| Crystal | Space group | System | Functional | Remark | Result |
|---|---|---|---|---|---|
| ScMgZn2 intermetallic | Fm-3m, cubic | (110) surface plane | DFT-r2SCAN | - | work function 4.09 eV |
| Sc3Hf6Ir6PdPt2Bi3Sb6 | Imm2 | - | DFT-r2SCAN | - | net moment 0.00 μB per atom |
| ZnNiGe2O6 | R3 | temperature: 300 | Boltzmann equation in r2SCAN+U | without scattering by spins | mean lattice thermal conductivity in r2SCAN+U at 300 K 11.4 W/(m K); lattice thermal conductivity in its worst direction at 300 K by the Boltzmann equation in r2SCAN+U 9.77 W/(m K); ratio of the best direction's lattice thermal conductivity to the worst's at 300 K by the Boltzmann equation in r2SCAN+U 1.25 |
| SrCu10O6 (strontium copper oxide) | P2_1/c, monoclinic | - | r2SCAN+U | - | theoretical least direct gap 1.29 eV |